Simulation summary

InAl3P3Sb [Pmm2] by MACE-MPA-0 (machine-learned potential) => mean atomic volume 24.1 Å3/atom
YSc3O6 [R-3] by r²SCAN => mean atomic volume 13.2 Å3/atom